Simulation summary

We ran PBE on AgCuAl2 (R3m) (+2% biaxial strain in the (11-20) plane) and found that its density of states within about 0.2 eV of the Fermi energy is 0.301 states/eV per atom, its energy relative to the unstrained structure is 6.298 meV atom⁻¹ and its average in-plane normal stress (+ tensile, − compressive) is 3.061 GPa.

We ran PBE+U on monoclinic Pb₃Ti₂SnO₉ (Pm, no. 6) (remark: doubtful) and found that its m_h* (harmonic average over directions) is 0.595 m_0.

When orthorhombic WVO₄ (Cmmm, no. 65) (opposite spins on successive (110) layers) is calculated with PBE, the crystallographic density D_x is 7.622 g/cc and the ⟨d_NN⟩ is 1.970 Å.

We ran HSE06@PBE on a sheet of CdHgBr4 and found that its CBM depth below vacuum is 4.61 eV.

We ran rigid-ion Morse (force field) on orthorhombic Sn₂GeSiO₈ (Cmm2, no. 35) ((010)-plane biaxial strain: +3%, cell clamped out of plane) and found that its energy relative to the unstrained structure is 33.68 meV atom⁻¹ and its average in-plane normal stress (+ tensile, − compressive) is 16.05 GPa.

When InGe (I-4m2) is calculated with PBEsol+SOC, the density of states within about 0.2 eV of the Fermi energy is 0.487 states/eV per atom.

We ran GFN1-xTB (tight binding) on Si3Ge2C3 (Cmm2) (+0.75% biaxial strain in the (001) plane) and found that its energy relative to the unstrained structure is 1.082 meV atom⁻¹ and its average in-plane normal stress (+ tensile, − compressive) is 1.623 GPa.

We ran LDA on MnP-type NiSi (under biaxial strain of -1% in the (010) plane) and found that its energy relative to the unstrained structure is 1.325 meV atom⁻¹ and its average in-plane normal stress (+ tensile, − compressive) is -2.035 GPa.

When rhombohedral TiYSc₂O₆ (R32, no. 155) is calculated with LDA (remark: doubtful: it includes the strain energy of another functional's geometry), the heat of formation is -3.48 eV atom⁻¹.

When monoclinic ordered Sn₀.₁₂₅Si₀.₃₇₅Ge₀.₅ (Cm, no. 8) (under biaxial strain of +1.6% in the (001) plane) is calculated with LDA, the energy relative to the unstrained structure is 6.202 meV atom⁻¹ and the average in-plane normal stress (+ tensile, − compressive) is 2.736 GPa.

We ran PET-OMAD-S+D3(BJ) (machine-learned potential) on tetragonal BiScAl₂O₆ (I4̄2m, no. 121) (P = 8 GPa) and found that its volume is 9.5 A^3/atom.

We ran PBE0@PBE on cubic ZnS and found that its theoretical minimum direct band gap is 4.286 eV. Measurements on ZnS (F-43m) find a band gap of 3.6 eV (sphalerite).

When orthorhombic PtSn₄ (Ccce, no. 68) (under biaxial strain of +1.5% in the (001) plane) is calculated with r²SCAN, the average in-plane normal stress (+ tensile, − compressive) is 1.772 GPa.

When monoclinic MgCd₂CoO₄ (Cm, no. 8) (-1.5% [001] uniaxial strain) is calculated with PBEsol, the volume is 13.7 A^3/atom.

We ran SevenNet-l3i5 (machine-learned potential) on LaLuAl2O6 (P-3m1) and found that its second-order elastic constant C44 is 115.4 GPa.

We ran SCAN on rock-salt YN (Fm3̄m, no. 225) ((001)-plane biaxial strain: +1.6%, cell clamped out of plane) and found that its energy relative to the unstrained structure is 10.55 meV atom⁻¹ and its average in-plane normal stress (+ tensile, − compressive) is 6.181 GPa.